Calculated properties

[MACE-MPA-0 (machine-learned potential)] PtPdEuAs2 [P4/nmm, tetragonal]: formation enthalpy = -0.78 eV atom⁻¹